Computed values

Sb2S3 [C2/m]; rVV10; calculated band gap: 0.74 eV; vs expt.: Sb2S3 (orthorhombic): band gap 1.7 eV (0 K, approximate)
WMo3S8 [Pmm2], neutral W-on-Mo antisite (site 3 of 3), 24-atom cell; LDA; calculated widest gap near the Fermi level: 0.689 eV; calculated gap between filled and empty levels: 0.689 eV
ordered InSb0.5P0.5 [P-4m2]; PET-MAD-S 1.6 (machine-learned potential); highest zone-centre vibration of the computed cell: 285.1 cm⁻¹; energy of mixing from InP and InSb in the F-43m structure: 53.77 meV/atom
SbAsO4, oxygen-site fluorine (F_O) (site 3 of 3) in a sheet, 1 in 16; r2SCAN; net spin moment of the cell: 1 μB; largest spin moment on one atom: 0.248 μB
Co2AgCu2(001) surface [C2/m], 4.3 Å film; RPBE; density of states within about 0.2 eV of the Fermi level: 0.853 states/eV per atom; spin polarisation near the Fermi level: -63.17 %; largest spin moment on one atom: 1.879 μB
ordered InP0.5As0.5 [R3m], neutral antisite phosphorus on the arsenic sublattice (P_As), 28-atom cell, from the pure elements; SevenNet-0 (machine-learned potential); formation energy: 0.03 eV
body-centered cubic tantalum, substitutional molybdenum (Mo_Ta), 1 in 32; PBEsol; density of states within about 0.4 eV of the Fermi level: 1.224 states/eV per atom
Sb8Se5S7 [Pm]; PET-OMAD-S+D3(BJ) (machine-learned potential); formation energy: -0.35 eV/atom
Ge4S2SeTe(010) surface [Cm], 9.9 Å film; PBEsol; ionization energy: 4.79 eV
Ba3SnO5 [I4/mcm]; rigid-ion Morse (force field); shear modulus (Hill average): 30.52 GPa; Young's modulus (Hill average): 76.59 GPa; elastic constant C11: 81.24 GPa; elastic constant C12: 27.04 GPa; elastic constant C13: 40.46 GPa; elastic constant C33: 96.23 GPa
CsKAgInCl6 [F-43m]; PBE (remark: doubtful: it includes the strain energy of another functional's geometry); energy of mixing from Cs2AgInCl6 and K2AgInCl6 in the Fm-3m structure: 1.166 meV/atom
ordered WS1.5Se0.5 [P-3m1], selenium-site antimony (Sb_Se), 1 in 6; LDA (remark: doubtful: it includes the strain energy of another functional's geometry); substitution energy: 2.27 eV
YGe3(001) surface [Cmcm], 7.8 Å film; r2SCAN; surface energy: 0.94 J/m2
Co2PtPdNi8 [Pm]; revPBE; net magnetic moment: 0.81 μB/atom
Ba5Ta2Nb2O15 [P-3m1]; r2SCAN; calculated band gap: 3.71 eV
CsKPtC2 [P3m1]; PBE; density: 4.695 g/cm³; mean distance to the nearest neighbour: 2.201 Å; mean distance from Cs to its 15 nearest neighbours: 3.727 Å; mean distance from K to its 15 nearest neighbours: 3.742 Å